Simulation summary

Calculations on the yttrium silicide Y2Si5 (C2/m, No. 12) with the learned potential PET-MAD, at its own relaxed structure and not DFT's yield a volume after relaxation with a machine learning potential of 19.09 Å3/atom, a MLIP formation energy (MLIP-relaxed structures) of -0.371 eV atom⁻¹ and a MLIP energy above competing phases (MLIP-relaxed structures) of 182 meV per atom.

With DFT (r2SCAN), we obtain for MnCoNi2Be2 intermetallic (P4mm, No. 99) a heat of formation of -0.3 eV atom⁻¹.

Calculations on the calcium tin sulfide Ca2SnS4 (I-4, No. 82) with r2SCAN+rVV10 yield a calculated density of 2.58 g cm⁻³, an energy relative to the most stable decomposition products of 272 meV per atom and a cohesive energy per atom of 4.26 eV atom⁻¹. Experimentally, Ca2SnS4 (orthorhombic, Pnma) has a density of 2.9256 g/cm³ (calculated from X-ray cell).

With r2SCAN+U, we obtain for the platinum gold chromium oxide PtAu2CrO6 (P2, No. 3) a magnetic moment per atom of 0.2 μB/atom.

With DFT (r2SCAN), we obtain for the lead silicide PbSi6 (P21/m, No. 11) a magnetic moment per atom of 0.0 μB/atom.

Calculations on Cu2O(SeO4) (C2/c, No. 15) with r2SCAN+U+rVV10 yield a bulk elastic modulus of 111 GPa.

Calculations on the (110) surface of TiMo2Si (P42/mmc) with DFT (r2SCAN) yield a surface energy of 2.9 J m⁻².

Calculations on Ir2Si3Te3 (R-3, No. 148) with r2SCAN+D4 yield a magnetic moment per atom of 0.0 μB/atom.

With r2SCAN+U+rVV10, we obtain for iron(III) tantalate (P2/c, No. 13) a bulk elastic modulus of 190 GPa.

With DFT (r2SCAN), we obtain for Ba6In4NOClF24 (Pm, No. 6) a magnetic moment per atom of 0.0 μB/atom.

Calculations on the magnesium chromium zirconium telluride MgCr2ZrTe5 (P21/m, No. 11) with r2SCAN+rVV10 (remark: the magnetic order is undecided) yield a magnetic moment per atom of 0.7 μB/atom.

With DFT (r2SCAN), we obtain for a (20-1)-oriented surface of lithium silver fluoride LiAgF4 (C2/c, No. 15) a surface energy of 0.4 J m⁻².